Computed values

In2Al2PAs3 in Cmm2, +3% biaxial strain parallel to (001), zero out-of-plane strain by PBEsol → E_strain 19.01 meV atom⁻¹, mean in-plane stress σ_∥ (positive = tensile) 3.951 GPa
ordered CdS0.5Se0.5 in R-3m, shear strain of +3% between the [1-100] and [11-20] directions by SOGGA → E_strain 1.769 meV atom⁻¹, τ 0.940 GPa
Ti2Cr in I4/mmm, ε_biax = -3% in the (001) plane by MACE-MPA-0 (machine-learned potential) → E_strain 17.63 meV atom⁻¹, mean in-plane stress σ_∥ (positive = tensile) -6.557 GPa
AgAlO2 in Pna2_1, ε_biax = +1% in the (001) plane by PET-MAD-S 1.6+D3(BJ) (machine-learned potential) → E_strain 0.909 meV atom⁻¹, mean in-plane stress σ_∥ (positive = tensile) 1.114 GPa
Cd7HgS7Se in R3m, -1% uniaxial strain along [0001] by r2SCAN → E_strain 0.623 meV atom⁻¹, uniaxial normal stress (compression negative) -0.649 GPa
monoclinic BaBiO3 in C2/m, uniaxially strained by +1.5% along [001] by r2SCAN → E_strain 1.713 meV atom⁻¹, uniaxial normal stress (compression negative) 2.349 GPa
α-cristobalite SiO2 in P41212, +2.25% shear strain between [001] and [100] by Vashishta (force field) → E_strain 0.668 meV atom⁻¹, τ 0.697 GPa
NbAs2 in C2/m, ε_biax = -2% in the (100) plane by SevenNet-l3i5+D3(BJ) (machine-learned potential) → E_strain 8.973 meV atom⁻¹, mean in-plane stress σ_∥ (positive = tensile) -4.108 GPa
Te2PtS6 in C2/m, uniaxially strained by +0.75% along [010] by r2SCAN+D3(BJ) → E_strain 0.440 meV atom⁻¹, uniaxial normal stress (compression negative) 0.800 GPa
CoCu3Al6 in P3m1, uniaxially strained by -1.5% along [1-100] by MACE-MPA-0 (machine-learned potential) → E_strain 1.771 meV atom⁻¹, uniaxial normal stress (compression negative) -2.663 GPa
Y2ScAlN4 in C2/m, uniaxially strained by +2% along [010] by PET-MAD-S 1.6 (machine-learned potential) → E_strain 3.944 meV atom⁻¹, uniaxial normal stress (compression negative) 4.982 GPa
TiZnAl in P6_3/mmc, uniaxially strained by +2% along [1-100] by r2SCAN → E_strain 3.756 meV atom⁻¹, uniaxial normal stress (compression negative) 3.857 GPa
TiNBr in R-3m, +1.5% biaxial strain parallel to (0001), zero out-of-plane strain by r2SCAN+D3(BJ) → E_strain 4.945 meV atom⁻¹, mean in-plane stress σ_∥ (positive = tensile) 3.364 GPa
Ba2BiTaO6 in R-3, +1.2% shear strain between [1-100] and [0001] by r2SCAN → E_strain 0.025 meV atom⁻¹, τ 0.314 GPa
Sc2AsSb in R-3m, -0.75% biaxial strain in the (10-10) plane by PET-OMAD-S (machine-learned potential) → E_strain 0.972 meV atom⁻¹, mean in-plane stress σ_∥ (positive = tensile) -0.922 GPa
rhombohedral MoS2, shear strain of +6.75% between the [11-20] and [0001] directions by PET-OMat-S+D3(BJ) (machine-learned potential) → E_strain 3.291 meV atom⁻¹, τ 0.881 GPa
MgB4 in Pnma, +2.4% biaxial strain in the (100) plane by SevenNet-0 (machine-learned potential) → E_strain 9.054 meV atom⁻¹, mean in-plane stress σ_∥ (positive = tensile) 6.853 GPa
NaSbS2 in C2/m, ε_biax = -1.5% in the (001) plane by PET-OMAD-S (machine-learned potential) → E_strain 3.224 meV atom⁻¹, mean in-plane stress σ_∥ (positive = tensile) -1.548 GPa
L12 TiCo3 in Pm-3m, +2.4% uniaxial strain along [111], other dimensions held by EAM (force field) → E_strain 5.974 meV atom⁻¹, uniaxial normal stress (compression negative) 6.177 GPa
Si2CGe in Pmc2_1, ε_biax = -1.5% in the (100) plane by GFN1-xTB (tight binding) → E_strain 6.095 meV atom⁻¹, mean in-plane stress σ_∥ (positive = tensile) -4.048 GPa
Cu2HgSnS3Te in Cm, shear strain of +1.8% between the [001] and [010] directions by PET-OMat-S (machine-learned potential) → E_strain 0.572 meV atom⁻¹, τ 0.427 GPa
antiferrodistortive SrTiO3, ε_biax = +1.5% in the (110) plane by r2SCAN → E_strain 5.870 meV atom⁻¹, mean in-plane stress σ_∥ (positive = tensile) 5.422 GPa
SbOBr in P4/nmm, ε_biax = +1.5% in the (001) plane by PET-OMAD-S+D3(BJ) (machine-learned potential) (remark: doubtful: it relaxed to a cell whose proportions differ from the given one's by over 8%) → E_strain 4.097 meV atom⁻¹, mean in-plane stress σ_∥ (positive = tensile) 2.307 GPa
Pb4SnSTe4 in I4/mmm, -2.4% uniaxial strain along [001] by LDA → E_strain 8.739 meV atom⁻¹, uniaxial normal stress (compression negative) -3.930 GPa